r²SCAN run on diffusion of the interstitial O along the Σ7 (321)[-111] symmetric tilt grain boundary in CsCl-type RuAl (remark: not checked against measurements) finished: segregation energy from the same defect in bulk RuAl (negative if bound) = -1.00 eV